Simulation summary

## aminated m-HfO$_{2}$(001) with 3.8 bridging NH$_{2}$/nm² and 3.8 bridging OH/nm², F atom (bonded to B) of intact adsorbed BF3, coverage 0.95 per nm²
HSE06 ΔSCF on r²SCAN+rVV10 geometries results
remark: not checked against measurements; the surface is metastable, as it has a lower form
core-level F 1s binding-energy shift (relative to F bonded to B in gaseous BF3): -4.40 eV

## SiO$_{2}$(0001) (α-quartz, 9.7 geminal SiOH/nm²), etch step (*O)2SiF(OH) + HF(g) + H2O(g) → (*O)2SiF2 + H2O(g) + H2O(g) (HF replacing OH, with H2O as the proton's relay), 1.44 nm² cell
rev-vdW-DF2//r²SCAN+rVV10 results
remark: r2SCAN+rVV10 missed its lab check on barriers
activation barrier (from the adsorbed state): 0.85 eV
transition-state energy (relative to the separated reactants): -0.18 eV
reverse barrier (from the adsorbed products): 0.76 eV
overall barrier (largest rise from any state to a later one, desorption included): 1.16 eV